Simulation summary

| crystal | theory | result |
|---|---|---|
| Si migration along the O–Sn–O path (Sn replacing Si⁴⁺) at the Si(110)/SiO2 interface (model D, around site 18, Si–O–Si angles of 130° and 127°) | r2SCAN (CP2K, on a learned potential's structure, spin orbit: False) | reaction energy of the hop 0.250 eV |
| a Σ7(123) grain boundary in Rh with H in hole 1 and S in hole 3 and H for its roomy atom and P for its tight atom | r2SCAN (VASP, on a learned potential's structure, cutoff ev: 450, mesh ang: 32, semicore: True) | grain boundary segregation energy per defect -0.92 eV |